{"formula": "tetragonal Ni5SnP", "sg": "P4/mmm, #123", "xc": "DFT-r2SCAN", "P 3p orbital occupancy per atom": 3.9, "DOS-weighted average of E − EF over occupied P 3p states [eV]": -5.89}
{"formula": "trigonal Rb3Ag2CeCl9", "sg": "P-3m1, #164", "xc": "r²SCAN+rVV10", "ΔE(VB1–VB2) [eV]": 0.00}
{"formula": "rhombohedral CsHgGa2Br8", "sg": "R-3, #148", "xc": "r²SCAN+rVV10", "effective mass of holes in the a–b plane [m0]": 4.8}
{"formula": "Sr2YSbO6", "sg": "Fm-3m", "xc": "DFT-r2SCAN", "me* [m0]": 0.39}
{"formula": "monoclinic MgAg2Au8", "sg": "C2/m, #12", "xc": "DFT-r2SCAN", "V/N [A^3/atom]": 17.4}
{"formula": "Co13Ni3", "sg": "Amm2", "xc": "DFT-r2SCAN", "Co 3d orbital occupancy per atom": 7.8, "DOS-weighted average of E − EF over occupied Co 3d states [eV]": -2.80, "Ni 3d orbital occupancy per atom": 8.8, "DOS-weighted average of E − EF over occupied Ni 3d states [eV]": -2.50}
{"formula": "Cs4SnS4", "sg": "P42/nmc", "xc": "r²SCAN+rVV10", "⟨V_Bader⟩(Cs) [Å3]": 40.6, "⟨V_Bader⟩(Sn) [Å3]": 16.9, "⟨V_Bader⟩(S) [Å3]": 39.8}
{"formula": "GaSn2Bi", "sg": "P4/mmm", "xc": "r²SCAN+rVV10", "elastic stiffness C11 [GPa]": 56.1, "elastic stiffness C12 [GPa]": 48.4, "elastic stiffness C13 [GPa]": 51.0, "elastic stiffness C33 [GPa]": 58.4, "elastic stiffness C44 [GPa]": 13.5, "elastic stiffness C66 [GPa]": 20.2}
{"formula": "monoclinic BaSr2Ir", "sg": "Cm, #8", "xc": "r²SCAN+rVV10", "Ba 5p orbital occupancy per atom": 6.0, "DOS-weighted average of E − EF over occupied Ba 5p states [eV]": -13.71, "Ir 5d orbital occupancy per atom": 8.9, "DOS-weighted average of E − EF over occupied Ir 5d states [eV]": -1.61}
{"formula": "cubic Cu(NH3)Cl", "sg": "I2_13, #199", "xc": "r²SCAN+rVV10", "B/G": 2.69, "longitudinal wave velocity [km/s]": 3.66, "transverse speed of sound [km/s]": 1.82, "vm [km/s]": 2.05, "Debye temperature (ΘD) [K]": 268, "minimum lattice thermal conductivity [W/(m K)]": 0.79}
{"formula": "monoclinic LaInS3", "sg": "P2_1/m, #11", "xc": "r²SCAN shifted to the HSE06 gap", "index of refraction at 18° to the a-axis for a wavelength of 589 nm": 2.76, "RI at 589 nm (along b)": 2.86, "refractive index n for 589 nm light polarised at 10° to the c axis": 2.91}
{"formula": "Ni4PtCu", "sg": "Cmmm", "xc": "DFT-r2SCAN", "Fermi-level density of states [per eV per atom]": 1.27}
{"formula": "monoclinic NaGaCr2O8", "sg": "C2/m, #12", "xc": "DFT-r2SCAN", "⟨V_Bader⟩(Na) [Å3]": 8.7, "⟨V_Bader⟩(Ga) [Å3]": 6.8, "⟨V_Bader⟩(Cr) [Å3]": 7.2, "⟨V_Bader⟩(O) [Å3]": 15.8}
{"formula": "monoclinic Ag2BrClF", "sg": "C2/m, #12", "xc": "r²SCAN+rVV10", "Br-site Vzz [×10²¹ V/m²]": -13.1, "ηQ(Br)": 0.26, "magnitude of the Br quadrupole coupling constant [MHz]": 97.4, "highest-frequency Br NQR line [MHz]": 49.2, "Cl-site Vzz [×10²¹ V/m²]": -15.3, "ηQ(Cl)": 0.88}
{"formula": "tetragonal MnAl3", "sg": "I4/mmm, #139", "xc": "DFT-r2SCAN", "interband contribution to ε2 at 0.5 eV": 53, "interband contribution to ε2 at 0.75 eV": 45, "interband contribution to ε2 at 1 eV": 41, "interband contribution to ε2 at 1.25 eV": 38, "interband contribution to ε2 at 1.5 eV": 32, "interband contribution to ε2 at 2 eV": 33}
{"formula": "Ca2Ag2Zn", "sg": "P4/mbm", "xc": "DFT-r2SCAN", "Ag 4d orbital occupancy per atom": 9.9, "DOS-weighted average of E − EF over occupied Ag 4d states [eV]": -5.28, "Zn 3d orbital occupancy per atom": 10, "DOS-weighted average of E − EF over occupied Zn 3d states [eV]": -7.27}
{"formula": "FeIr4Ga3", "sg": "P4/mmm", "xc": "DFT-r2SCAN", "Fermi-level density of states [per eV per atom]": 0.48}
{"formula": "tetragonal Y2NiRu", "sg": "P4/mmm, #123", "xc": "DFT-r2SCAN", "magnetization M [μB per atom]": 0.00}
{"formula": "Ti3MnCo4", "sg": "R-3m", "xc": "DFT-r2SCAN", "theoretical band gap [eV]": 0.00}
{"formula": "orthorhombic Sc2Ni2Cu", "sg": "Immm, #71", "xc": "DFT-r2SCAN", "mean imaginary dielectric constant ε₂ due to interband transitions at wavelengths of 800 to 2500 nm": 37}
{"formula": "orthorhombic Bi2MoO6", "sg": "Pbca, #61", "xc": "r²SCAN shifted to the HSE06 gap", "refractive index at 589 nm for light polarized along a": 3.00, "RI at 589 nm (along b)": 3.42, "refractive index n in the crystallographic c direction at λ = 589 nm": 2.96}
{"formula": "cubic TiNi4Zn", "sg": "F-43m, #216", "xc": "DFT-r2SCAN", "optical dielectric constant (real part, 633 nm)": -3.4, "absorptive part ε2 of the complex permittivity for 633 nm light": 21}
{"formula": "orthorhombic Ba3Zn3In8", "sg": "Immm, #71", "xc": "DFT-r2SCAN", "unscreened Drude plasma energy [eV]": 3.27, "lowest bare plasma energy over all polarisations [eV]": 3.11, "lowest plasmon excitation energy [eV]": 10.78, "plasmonic FOM (−Re ε/Im ε) at 633 nm": 0.39, "solar absorptivity of the opaque material [%]": 34, "luminous transmittance T_lum for a 10 nm thin film [%]": 19}
{"formula": "Ba2Ga", "sg": "I4/mmm", "xc": "r²SCAN+rVV10", "elastic stiffness C11 [GPa]": 38.4, "elastic stiffness C12 [GPa]": 13.3, "elastic stiffness C13 [GPa]": 8.3, "elastic stiffness C33 [GPa]": 16.6, "elastic stiffness C44 [GPa]": 6.7, "elastic stiffness C66 [GPa]": 18.0}